Relaxed structures from a DFT study of ClF3 adsorbed on fluorinated rutile SnO2(110), with 4.7 terminal F and 4.7 bridging F per nm²

They can include metastable forms and reference structures, such as a clean host or a free molecule. Learned potentials proposed many of the starting structures, and made any amorphous part.

A slab (ClF27O84Sn48), relaxed in r2SCAN+rVV10 with the first 78 atoms held:
160
Lattice="11.7086 0 0 4.0184 10.9974 0 0 0 35" pbc="T T F"
F 2.622 1.834 5.001
F 5.241 3.667 5.001
F 7.865 5.499 5.001
F 10.487 7.33 5.001
F 13.108 9.16 5.001
F 4.019 10.996 5
F 7.162 0.92 5.77
F 9.783 2.751 5.77
F 12.404 4.586 5.769
F 3.317 6.419 5.77
F 5.939 8.251 5.77
F 8.559 10.085 5.769
Sn 11.705 0.003 6.897
Sn 2.618 1.837 6.897
Sn 5.239 3.67 6.898
Sn 7.86 5.502 6.898
Sn 10.481 7.336 6.897
Sn 13.102 9.168 6.897
O 9.626 0.186 7.003
O 4.697 1.655 7.011
O 12.247 2.019 7.004
O 7.318 3.487 7.01
O 3.159 3.853 7.006
O 9.939 5.321 7.011
O 5.781 5.686 7.006
O 12.559 7.154 7.012
O 8.402 7.519 7.005
O 3.473 8.987 7.01
O 11.023 9.352 7.005
O 6.094 10.82 7.011
Sn 5.851 0.004 7.1
Sn 8.472 1.837 7.101
Sn 11.093 3.67 7.098
Sn 13.714 5.503 7.1
Sn 4.627 7.336 7.1
Sn 7.248 9.169 7.099
O 7.161 0.921 8.353
O 9.782 2.755 8.352
O 12.402 4.587 8.352
O 3.316 6.42 8.352
O 5.937 8.254 8.352
O 8.558 10.087 8.352
O 11.704 0.006 8.982
O 2.617 1.838 8.983
O 5.239 3.671 8.984
O 7.86 5.503 8.984
O 10.481 7.336 8.983
O 13.102 9.17 8.983
Sn 1.308 0.92 10.277
Sn 3.929 2.753 10.277
Sn 6.55 4.586 10.278
Sn 9.171 6.419 10.278
Sn 11.792 8.252 10.277
Sn 14.413 10.085 10.277
O 9.217 0.771 10.363
Sn 7.162 0.921 10.416
O 5.106 1.071 10.364
O 11.839 2.604 10.364
Sn 9.783 2.753 10.415
O 7.727 2.903 10.363
O 2.751 4.437 10.364
Sn 12.404 4.586 10.414
O 10.348 4.736 10.364
O 5.373 6.27 10.362
Sn 3.317 6.42 10.415
O 12.969 6.569 10.362
O 7.994 8.103 10.363
Sn 5.938 8.252 10.415
O 3.882 8.402 10.363
O 10.614 9.936 10.362
Sn 8.559 10.085 10.415
O 6.503 10.235 10.362
O 11.706 0.004 11.594
O 2.618 1.837 11.595
O 5.239 3.671 11.595
O 7.86 5.504 11.595
O 10.482 7.336 11.595
O 13.102 9.169 11.594
O 7.164 0.918 12.443
O 9.793 2.758 12.449
O 8.555 10.078 12.447
O 12.4 4.585 12.455
O 3.32 6.422 12.454
O 5.935 8.247 12.453
Sn 11.706 -0.001 13.615
Sn 7.864 5.501 13.616
Sn 10.482 7.335 13.63
Sn 13.103 9.169 13.629
O 9.649 0.154 13.668
O 4.681 1.678 13.656
Sn 2.633 1.845 13.67
Sn 8.475 1.84 13.744
O 12.279 1.984 13.722
O 7.285 3.52 13.703
Sn 5.225 3.659 13.67
O 3.179 3.824 13.661
O 9.923 5.353 13.677
O 5.804 5.644 13.722
O 12.537 7.188 13.686
O 8.427 7.485 13.675
O 3.448 9.014 13.676
O 11.048 9.316 13.677
O 6.075 10.86 13.708
Sn 9.867 10.996 13.749
Sn 11.1 3.67 13.782
Sn 13.715 5.504 13.764
Sn 4.626 7.331 13.78
Sn 7.247 9.167 13.764
O 7.175 0.903 15.028
O 9.759 2.762 15.05
O 12.415 4.594 15.071
O 3.306 6.413 15.069
O 5.934 8.273 15.056
O 8.573 10.072 15.053
O 7.898 5.518 15.665
O 10.483 7.342 15.696
O 13.098 9.17 15.695
O 15.688 10.977 15.665
O 2.689 1.871 15.754
O 5.177 3.619 15.754
Sn 1.279 0.929 16.845
Sn 6.547 4.614 16.841
Sn 11.804 8.237 16.944
O 5.115 1.083 17.005
O 11.801 2.58 16.955
O 7.688 2.925 17.02
O 10.323 4.782 17.048
O 5.403 6.286 16.964
Sn 9.177 6.43 16.956
O 8.021 8.077 17.049
O 3.848 8.439 17.049
Sn 14.403 10.079 16.956
O 6.484 10.277 17.026
O 9.223 0.734 17.062
Sn 7.168 0.914 17.079
Sn 9.761 2.773 17.135
O 2.789 4.387 17.14
O 12.956 6.586 17.062
Sn 5.93 8.275 17.142
O 10.655 9.903 17.056
Sn 8.56 10.082 17.131
Sn 12.412 4.562 17.156
Sn 3.334 6.406 17.156
Sn 3.945 2.724 17.255
F 11.694 0.019 18.235
F 7.85 5.502 18.234
F 2.279 1.867 18.282
F 5.368 3.941 18.301
F 10.489 7.351 18.287
F 13.092 9.164 18.29
F 7.155 0.936 19.046
F 9.723 2.746 19.039
F 5.956 8.262 19.043
F 8.609 10.123 19.039
F 12.35 4.552 19.056
F 3.363 6.447 19.056
F 4.283 2.131 19.295
Cl 5.74 1.706 20.588
F 6.897 1.346 21.686
F 4.734 2.269 21.706

A slab (ClF27O84Sn48), relaxed in r2SCAN+rVV10 with the first 78 atoms held:
160
Lattice="11.7086 0 0 4.0184 10.9974 0 0 0 35" pbc="T T F"
F 2.622 1.834 5.001
F 5.241 3.667 5.001
F 7.865 5.499 5.001
F 10.487 7.33 5.001
F 13.108 9.16 5.001
F 4.019 10.996 5
F 7.162 0.92 5.77
F 9.783 2.751 5.77
F 12.404 4.586 5.769
F 3.317 6.419 5.77
F 5.939 8.251 5.77
F 8.559 10.085 5.769
Sn 11.705 0.003 6.897
Sn 2.618 1.837 6.897
Sn 5.239 3.67 6.898
Sn 7.86 5.502 6.898
Sn 10.481 7.336 6.897
Sn 13.102 9.168 6.897
O 9.626 0.186 7.003
O 4.697 1.655 7.011
O 12.247 2.019 7.004
O 7.318 3.487 7.01
O 3.159 3.853 7.006
O 9.939 5.321 7.011
O 5.781 5.686 7.006
O 12.559 7.154 7.012
O 8.402 7.519 7.005
O 3.473 8.987 7.01
O 11.023 9.352 7.005
O 6.094 10.82 7.011
Sn 5.851 0.004 7.1
Sn 8.472 1.837 7.101
Sn 11.093 3.67 7.098
Sn 13.714 5.503 7.1
Sn 4.627 7.336 7.1
Sn 7.248 9.169 7.099
O 7.161 0.921 8.353
O 9.782 2.755 8.352
O 12.402 4.587 8.352
O 3.316 6.42 8.352
O 5.937 8.254 8.352
O 8.558 10.087 8.352
O 11.704 0.006 8.982
O 2.617 1.838 8.983
O 5.239 3.671 8.984
O 7.86 5.503 8.984
O 10.481 7.336 8.983
O 13.102 9.17 8.983
Sn 1.308 0.92 10.277
Sn 3.929 2.753 10.277
Sn 6.55 4.586 10.278
Sn 9.171 6.419 10.278
Sn 11.792 8.252 10.277
Sn 14.413 10.085 10.277
O 9.217 0.771 10.363
Sn 7.162 0.921 10.416
O 5.106 1.071 10.364
O 11.839 2.604 10.364
Sn 9.783 2.753 10.415
O 7.727 2.903 10.363
O 2.751 4.437 10.364
Sn 12.404 4.586 10.414
O 10.348 4.736 10.364
O 5.373 6.27 10.362
Sn 3.317 6.42 10.415
O 12.969 6.569 10.362
O 7.994 8.103 10.363
Sn 5.938 8.252 10.415
O 3.882 8.402 10.363
O 10.614 9.936 10.362
Sn 8.559 10.085 10.415
O 6.503 10.235 10.362
O 11.706 0.004 11.594
O 2.618 1.837 11.595
O 5.239 3.671 11.595
O 7.86 5.504 11.595
O 10.482 7.336 11.595
O 13.102 9.169 11.594
O 9.781 2.755 12.443
O 12.408 4.593 12.447
O 7.152 0.916 12.45
O 3.319 6.425 12.453
O 5.935 8.249 12.454
O 8.563 10.087 12.455
Sn 5.239 3.674 13.617
Sn 7.86 5.503 13.63
Sn 10.482 7.336 13.63
Sn 13.099 9.17 13.615
Sn 0.012 0.015 13.667
O 9.66 0.154 13.703
O 4.667 1.689 13.721
Sn 2.604 1.829 13.67
Sn 8.47 1.834 13.744
O 12.264 1.996 13.656
O 7.296 3.52 13.669
Sn 11.097 3.675 13.749
O 3.18 3.811 13.707
O 9.916 5.355 13.677
O 5.807 5.657 13.677
O 12.537 7.186 13.674
O 8.427 7.483 13.687
O 3.451 9.028 13.722
O 11.041 9.318 13.676
O 6.076 10.847 13.661
Sn 5.846 0.003 13.784
Sn 13.716 5.503 13.763
Sn 4.629 7.34 13.78
Sn 7.249 9.168 13.765
O 9.769 2.771 15.028
O 7.188 0.911 15.053
O 12.391 4.599 15.053
O 3.322 6.396 15.055
O 5.95 8.257 15.069
O 8.549 10.077 15.072
O 5.276 3.692 15.667
O 7.866 5.5 15.695
O 10.48 7.329 15.696
O 13.063 9.154 15.664
O 0.06 0.053 15.752
O 2.551 1.801 15.754
Sn 3.958 2.743 16.849
Sn 14.417 10.053 16.836
Sn 9.161 6.433 16.944
O 9.263 0.747 17.027
O 5.144 1.093 16.964
O 11.83 2.59 16.997
O 2.772 4.392 17.024
Sn 6.561 4.59 16.956
O 5.408 6.231 17.049
O 12.944 6.593 17.047
Sn 11.787 8.24 16.957
O 3.852 8.382 16.957
O 10.642 9.888 17.05
Sn 7.187 0.899 17.138
Sn 9.778 2.761 17.079
O 7.723 2.937 17.063
Sn 12.405 4.588 17.132
O 10.31 4.768 17.054
Sn 3.326 6.393 17.141
O 8.007 8.084 17.062
O 6.468 10.283 17.139
Sn 1.292 0.948 17.249
Sn 5.921 8.264 17.155
Sn 8.553 10.107 17.157
F 5.252 3.654 18.238
F 13.117 9.168 18.233
F 2.946 1.811 18.286
F 7.872 5.505 18.289
F 10.475 7.321 18.287
F 15.609 10.709 18.296
F 7.237 0.923 19.042
F 9.8 2.758 19.046
F 12.359 4.551 19.038
F 3.303 6.411 19.042
F 5.889 8.226 19.056
F 8.614 10.116 19.057
F 0.931 1.547 19.287
Cl 11.088 1.688 20.525
F 12.008 0.892 21.575
F 9.844 1.816 21.58

A slab (ClF27O84Sn48), relaxed in r2SCAN+rVV10 with the first 78 atoms held:
160
Lattice="11.7086 0 0 4.0184 10.9974 0 0 0 35" pbc="T T F"
F 2.622 1.834 5.001
F 5.241 3.667 5.001
F 7.865 5.499 5.001
F 10.487 7.33 5.001
F 13.108 9.16 5.001
F 4.019 10.996 5
F 7.162 0.92 5.77
F 9.783 2.751 5.77
F 12.404 4.586 5.769
F 3.317 6.419 5.77
F 5.939 8.251 5.77
F 8.559 10.085 5.769
Sn 11.705 0.003 6.897
Sn 2.618 1.837 6.897
Sn 5.239 3.67 6.898
Sn 7.86 5.502 6.898
Sn 10.481 7.336 6.897
Sn 13.102 9.168 6.897
O 9.626 0.186 7.003
O 4.697 1.655 7.011
O 12.247 2.019 7.004
O 7.318 3.487 7.01
O 3.159 3.853 7.006
O 9.939 5.321 7.011
O 5.781 5.686 7.006
O 12.559 7.154 7.012
O 8.402 7.519 7.005
O 3.473 8.987 7.01
O 11.023 9.352 7.005
O 6.094 10.82 7.011
Sn 5.851 0.004 7.1
Sn 8.472 1.837 7.101
Sn 11.093 3.67 7.098
Sn 13.714 5.503 7.1
Sn 4.627 7.336 7.1
Sn 7.248 9.169 7.099
O 7.161 0.921 8.353
O 9.782 2.755 8.352
O 12.402 4.587 8.352
O 3.316 6.42 8.352
O 5.937 8.254 8.352
O 8.558 10.087 8.352
O 11.704 0.006 8.982
O 2.617 1.838 8.983
O 5.239 3.671 8.984
O 7.86 5.503 8.984
O 10.481 7.336 8.983
O 13.102 9.17 8.983
Sn 1.308 0.92 10.277
Sn 3.929 2.753 10.277
Sn 6.55 4.586 10.278
Sn 9.171 6.419 10.278
Sn 11.792 8.252 10.277
Sn 14.413 10.085 10.277
O 9.217 0.771 10.363
Sn 7.162 0.921 10.416
O 5.106 1.071 10.364
O 11.839 2.604 10.364
Sn 9.783 2.753 10.415
O 7.727 2.903 10.363
O 2.751 4.437 10.364
Sn 12.404 4.586 10.414
O 10.348 4.736 10.364
O 5.373 6.27 10.362
Sn 3.317 6.42 10.415
O 12.969 6.569 10.362
O 7.994 8.103 10.363
Sn 5.938 8.252 10.415
O 3.882 8.402 10.363
O 10.614 9.936 10.362
Sn 8.559 10.085 10.415
O 6.503 10.235 10.362
O 11.706 0.004 11.594
O 2.618 1.837 11.595
O 5.239 3.671 11.595
O 7.86 5.504 11.595
O 10.482 7.336 11.595
O 13.102 9.169 11.594
O 7.16 0.922 12.443
O 9.787 2.759 12.447
O 8.549 10.081 12.45
O 12.406 4.592 12.452
O 3.314 6.417 12.454
O 5.942 8.254 12.455
Sn 2.618 1.841 13.617
Sn 5.239 3.669 13.629
Sn 7.861 5.503 13.631
Sn 10.478 7.337 13.615
Sn 5.848 0.001 13.744
O 9.643 0.163 13.656
O 4.675 1.687 13.669
O 12.268 1.977 13.707
O 7.295 3.522 13.677
O 3.186 3.824 13.677
O 9.916 5.353 13.674
O 5.806 5.65 13.687
O 12.538 7.195 13.722
O 8.42 7.485 13.676
O 3.455 9.014 13.66
Sn 13.117 9.179 13.667
O 11.057 9.318 13.704
O 6.064 10.854 13.721
Sn 15.71 10.993 13.67
Sn 8.476 1.842 13.751
Sn 11.095 3.67 13.763
Sn 13.716 5.506 13.78
Sn 4.628 7.335 13.765
Sn 7.243 9.168 13.783
O 7.148 0.937 15.029
O 9.77 2.766 15.053
O 12.409 4.563 15.055
O 3.329 6.424 15.068
O 5.928 8.244 15.072
O 8.585 10.075 15.053
O 2.655 1.858 15.667
O 5.245 3.666 15.695
O 7.859 5.496 15.697
O 10.441 7.32 15.664
O 13.166 9.218 15.752
O 15.657 10.965 15.754
Sn 1.337 0.909 16.85
Sn 11.796 8.22 16.836
Sn 6.539 4.599 16.944
O 9.209 0.756 16.997
O 11.86 2.559 17.024
Sn 3.94 2.757 16.956
O 2.787 4.398 17.049
O 10.323 4.76 17.047
Sn 9.166 6.406 16.957
O 12.939 6.548 16.956
O 8.021 8.055 17.05
O 10.66 9.911 17.028
O 6.542 10.257 16.965
Sn 7.157 0.927 17.08
O 5.101 1.104 17.063
Sn 9.783 2.755 17.132
O 7.689 2.935 17.054
Sn 12.413 4.56 17.141
O 5.386 6.25 17.062
O 3.847 8.45 17.138
Sn 8.584 10.063 17.138
Sn 3.3 6.431 17.154
Sn 5.932 8.273 17.157
Sn 14.397 10.112 17.249
F 2.63 1.821 18.238
F 10.496 7.334 18.233
F 5.251 3.672 18.289
F 7.854 5.487 18.287
F 12.99 8.872 18.295
F 4.341 10.976 18.286
F 7.179 0.925 19.047
F 9.738 2.718 19.038
F 12.391 4.578 19.041
F 8.635 10.087 19.042
F 3.268 6.393 19.055
F 5.993 8.282 19.057
F 14.033 10.709 19.287
Cl 12.472 10.828 20.517
F 13.384 10.012 21.56
F 11.221 10.938 21.565

A slab (ClF27O84Sn48), relaxed in r2SCAN+rVV10 with the first 78 atoms held:
160
Lattice="11.7086 0 0 4.0184 10.9974 0 0 0 35" pbc="T T F"
F 2.622 1.834 5.001
F 5.241 3.667 5.001
F 7.865 5.499 5.001
F 10.487 7.33 5.001
F 13.108 9.16 5.001
F 4.019 10.996 5
F 7.162 0.92 5.77
F 9.783 2.751 5.77
F 12.404 4.586 5.769
F 3.317 6.419 5.77
F 5.939 8.251 5.77
F 8.559 10.085 5.769
Sn 11.705 0.003 6.897
Sn 2.618 1.837 6.897
Sn 5.239 3.67 6.898
Sn 7.86 5.502 6.898
Sn 10.481 7.336 6.897
Sn 13.102 9.168 6.897
O 9.626 0.186 7.003
O 4.697 1.655 7.011
O 12.247 2.019 7.004
O 7.318 3.487 7.01
O 3.159 3.853 7.006
O 9.939 5.321 7.011
O 5.781 5.686 7.006
O 12.559 7.154 7.012
O 8.402 7.519 7.005
O 3.473 8.987 7.01
O 11.023 9.352 7.005
O 6.094 10.82 7.011
Sn 5.851 0.004 7.1
Sn 8.472 1.837 7.101
Sn 11.093 3.67 7.098
Sn 13.714 5.503 7.1
Sn 4.627 7.336 7.1
Sn 7.248 9.169 7.099
O 7.161 0.921 8.353
O 9.782 2.755 8.352
O 12.402 4.587 8.352
O 3.316 6.42 8.352
O 5.937 8.254 8.352
O 8.558 10.087 8.352
O 11.704 0.006 8.982
O 2.617 1.838 8.983
O 5.239 3.671 8.984
O 7.86 5.503 8.984
O 10.481 7.336 8.983
O 13.102 9.17 8.983
Sn 1.308 0.92 10.277
Sn 3.929 2.753 10.277
Sn 6.55 4.586 10.278
Sn 9.171 6.419 10.278
Sn 11.792 8.252 10.277
Sn 14.413 10.085 10.277
O 9.217 0.771 10.363
Sn 7.162 0.921 10.416
O 5.106 1.071 10.364
O 11.839 2.604 10.364
Sn 9.783 2.753 10.415
O 7.727 2.903 10.363
O 2.751 4.437 10.364
Sn 12.404 4.586 10.414
O 10.348 4.736 10.364
O 5.373 6.27 10.362
Sn 3.317 6.42 10.415
O 12.969 6.569 10.362
O 7.994 8.103 10.363
Sn 5.938 8.252 10.415
O 3.882 8.402 10.363
O 10.614 9.936 10.362
Sn 8.559 10.085 10.415
O 6.503 10.235 10.362
O 11.706 0.004 11.594
O 2.618 1.837 11.595
O 5.239 3.671 11.595
O 7.86 5.504 11.595
O 10.482 7.336 11.595
O 13.102 9.169 11.594
O 7.161 0.92 12.454
O 9.784 2.754 12.453
O 12.402 4.588 12.453
O 3.313 6.421 12.452
O 5.936 8.256 12.451
O 8.56 10.089 12.453
Sn 11.705 0.005 13.631
Sn 2.617 1.839 13.628
Sn 5.242 3.674 13.641
Sn 7.856 5.501 13.64
Sn 10.481 7.337 13.628
Sn 13.102 9.17 13.631
O 9.65 0.154 13.683
O 4.674 1.691 13.696
O 12.27 1.987 13.681
O 7.296 3.52 13.677
O 3.186 3.82 13.688
O 9.913 5.355 13.696
O 5.802 5.656 13.671
O 12.537 7.187 13.685
O 8.424 7.484 13.686
O 3.45 9.02 13.684
O 11.047 9.32 13.681
O 6.071 10.853 13.683
Sn 5.852 0.006 13.774
Sn 8.473 1.838 13.77
Sn 11.093 3.671 13.772
Sn 13.714 5.503 13.77
Sn 4.625 7.336 13.765
Sn 7.249 9.169 13.764
O 7.165 0.922 15.067
O 9.782 2.751 15.066
O 12.411 4.581 15.063
O 3.32 6.42 15.064
O 5.938 8.251 15.056
O 8.56 10.077 15.062
O 11.705 0.007 15.694
O 2.609 1.837 15.688
O 5.251 3.694 15.707
O 7.834 5.499 15.707
O 10.481 7.349 15.687
O 13.102 9.172 15.694
Sn 1.305 0.922 16.949
Sn 3.929 2.75 16.924
Sn 9.175 6.417 16.921
Sn 11.793 8.255 16.948
Sn 14.411 10.091 16.945
O 9.238 0.743 17.046
O 5.079 1.091 17.02
O 11.862 2.571 17.045
O 2.778 4.41 17.05
Sn 6.544 4.595 17.022
O 10.335 4.768 17.018
O 12.943 6.603 17.028
O 8.007 8.067 17.048
O 3.863 8.441 17.034
O 10.639 9.902 17.044
O 6.477 10.266 17.039
O 7.702 2.941 17.059
Sn 12.407 4.585 17.149
O 5.392 6.249 17.064
Sn 3.311 6.424 17.149
Sn 5.936 8.258 17.132
Sn 8.561 10.082 17.148
Sn 7.158 0.926 17.153
Sn 9.781 2.76 17.152
F 11.705 0.001 18.278
F 2.623 1.835 18.266
F 5.225 3.594 18.272
F 7.931 5.503 18.276
F 10.478 7.333 18.265
F 13.108 9.168 18.276
F 7.15 0.909 19.05
F 9.795 2.763 19.049
F 12.403 4.601 19.046
F 3.271 6.496 19.048
F 8.544 10.074 19.046
F 5.915 8.31 19.052
F 5.899 5.411 19.89
Cl 5.67 6.761 21.024
F 5.554 5.655 22.189
F 5.444 7.979 22.185
